Calculated properties

Formula	Functional	Remark	Result
tetragonal Zr3GeO8(001) with a tetragonal MoSi2(001) overlayer	r2SCAN+rVV10 with HSE06 band edges	this method failed a lab check: a barrier's change between two metals on one substrate	E_c − E_F at the interface 1.62 eV; E_F − E_v at the interface 4.10 eV
β-Ba2TiO4(10-1) with a cubic YIr2(110) overlayer	r2SCAN+rVV10 with HSE06 band edges	this method failed a lab check: a barrier's change between two metals on one substrate	E_c − E_F at the interface 1.86 eV; E_F − E_v at the interface 3.90 eV
hexagonal Ba4Ta2O9(0001) with a fcc Ag(100) overlayer	r2SCAN+rVV10 with HSE06 band edges	this method failed a lab check: a barrier's change between two metals on one substrate	E_c − E_F at the interface 4.65 eV; E_F − E_v at the interface 0.95 eV
Au2Ga on a BeTe(110) substrate	r2SCAN with HSE06 band edges	this method failed its lab check	E_c − E_F at the interface 1.77 eV; E_F − E_v at the interface 0.64 eV
NiZn on a 3C-SiC(001) substrate	r2SCAN with HSE06 band edges	this method failed its lab check	E_c − E_F at the interface 0.56 eV; E_F − E_v at the interface 1.66 eV
Pt3Sn on an AlSb(110) substrate	r2SCAN with HSE06 band edges	this method failed its lab check	E_c − E_F at the interface 0.96 eV; E_F − E_v at the interface 0.61 eV
Ir(111) on CaF2(111) (fluorite structure)	r2SCAN+rVV10 with HSE06 band edges	-	E_c − E_F at the interface 4.47 eV
CuTe on Si(111)	r2SCAN with HSE06 band edges	this method failed its lab check	E_c − E_F at the interface 0.44 eV; E_F − E_v at the interface 0.68 eV